Computed values

r2SCAN meta-GGA run on Ag1 Au1 Zr2 [P4mm, tetragonal] finished: orbital-resolved DOS at EF for Zr 4d (eV⁻¹ per Zr atom) = 0.66, orbital-resolved DOS at EF for Ag 4d (eV⁻¹ per Ag atom) = 0.029, orbital-resolved DOS at EF for Au 5d (eV⁻¹ per Au atom) = 0.048
r2SCAN meta-GGA run on Al2 Co2 Fe1 Ir2 Ti1 [P-4m2, tetragonal] finished: orbital-resolved DOS at EF for Ti 3d (eV⁻¹ per Ti atom) = 0.30, orbital-resolved DOS at EF for Fe 3d (eV⁻¹ per Fe atom) = 0.058, orbital-resolved DOS at EF for Co 3d (eV⁻¹ per Co atom) = 0.12, orbital-resolved DOS at EF for Ir 5d (eV⁻¹ per Ir atom) = 0.16, orbital-resolved DOS at EF for Al 3p (eV⁻¹ per Al atom) = 0.18
r2SCAN meta-GGA run on In1 Sr3 Zn2 [Cmmm, orthorhombic] finished: orbital-resolved DOS at EF for Sr 4d (eV⁻¹ per Sr atom) = 0.65, orbital-resolved DOS at EF for Zn 3d (eV⁻¹ per Zn atom) = 0.004, orbital-resolved DOS at EF for In 5s (eV⁻¹ per In atom) = 0.046, orbital-resolved DOS at EF for In 5p (eV⁻¹ per In atom) = 0.73
r2SCAN meta-GGA run on Ba1 Rh1 Zn4 [Pmma, orthorhombic] finished: orbital-resolved DOS at EF for Ba 5d (eV⁻¹ per Ba atom) = 0.77, orbital-resolved DOS at EF for Rh 4d (eV⁻¹ per Rh atom) = 0.47, orbital-resolved DOS at EF for Zn 3d (eV⁻¹ per Zn atom) = 0.009
r2SCAN meta-GGA run on Ga2 In1 Mg8 [C2/m, monoclinic] finished: orbital-resolved DOS at EF for In 5s (eV⁻¹ per In atom) = 0.049, orbital-resolved DOS at EF for In 5p (eV⁻¹ per In atom) = 0.58, orbital-resolved DOS at EF for Ga 4s (eV⁻¹ per Ga atom) = 0.044, orbital-resolved DOS at EF for Ga 4p (eV⁻¹ per Ga atom) = 0.46
r2SCAN meta-GGA run on ZrCoGa2 [I4mm] finished: orbital-resolved DOS at EF for Zr 4d (eV⁻¹ per Zr atom) = 0.49, orbital-resolved DOS at EF for Co 3d (eV⁻¹ per Co atom) = 0.87, orbital-resolved DOS at EF for Ga 4s (eV⁻¹ per Ga atom) = 0.013, orbital-resolved DOS at EF for Ga 4p (eV⁻¹ per Ga atom) = 0.21
r2SCAN meta-GGA run on Ca2 Cu4 Ge1 Sb3 [P-4m2, tetragonal] finished: orbital-resolved DOS at EF for Ca 3d (eV⁻¹ per Ca atom) = 0.19, orbital-resolved DOS at EF for Cu 3d (eV⁻¹ per Cu atom) = 0.14, orbital-resolved DOS at EF for Ge 4s (eV⁻¹ per Ge atom) = 0.080, orbital-resolved DOS at EF for Ge 4p (eV⁻¹ per Ge atom) = 0.35, orbital-resolved DOS at EF for Sb 5s (eV⁻¹ per Sb atom) = 0.017, orbital-resolved DOS at EF for Sb 5p (eV⁻¹ per Sb atom) = 0.43
r2SCAN meta-GGA run on Cr1 P1 Ta1 [P4/nmm, tetragonal] finished: orbital-resolved DOS at EF for Ta 5d (eV⁻¹ per Ta atom) = 0.37, orbital-resolved DOS at EF for Cr 3d (eV⁻¹ per Cr atom) = 0.67, orbital-resolved DOS at EF for P 3p (eV⁻¹ per P atom) = 0.032
r2SCAN meta-GGA run on Ge1 Ni2 [P4/nmm, tetragonal] finished: orbital-resolved DOS at EF for Ni 3d (eV⁻¹ per Ni atom) = 0.26, orbital-resolved DOS at EF for Ge 4s (eV⁻¹ per Ge atom) = 0.049, orbital-resolved DOS at EF for Ge 4p (eV⁻¹ per Ge atom) = 0.16
r2SCAN meta-GGA run on Pr1 Ru2 Si2 [I4/mmm, tetragonal] finished: orbital-resolved DOS at EF for Pr 5d (eV⁻¹ per Pr atom) = 0.53, orbital-resolved DOS at EF for Ru 4d (eV⁻¹ per Ru atom) = 0.45, orbital-resolved DOS at EF for Si 3p (eV⁻¹ per Si atom) = 0.20
r2SCAN meta-GGA run on Ca1 Ir2 Sb2 [P4/nmm, tetragonal] finished: orbital-resolved DOS at EF for Ca 3d (eV⁻¹ per Ca atom) = 0.27, orbital-resolved DOS at EF for Ir 5d (eV⁻¹ per Ir atom) = 0.46, orbital-resolved DOS at EF for Sb 5s (eV⁻¹ per Sb atom) = 0.030, orbital-resolved DOS at EF for Sb 5p (eV⁻¹ per Sb atom) = 0.29
r2SCAN meta-GGA run on B1 Sb2 Zr6 [P-62m, hexagonal] finished: orbital-resolved DOS at EF for Zr 4d (eV⁻¹ per Zr atom) = 0.41, orbital-resolved DOS at EF for B 2p (eV⁻¹ per B atom) = 0.044, orbital-resolved DOS at EF for Sb 5s (eV⁻¹ per Sb atom) = 0.002, orbital-resolved DOS at EF for Sb 5p (eV⁻¹ per Sb atom) = 0.067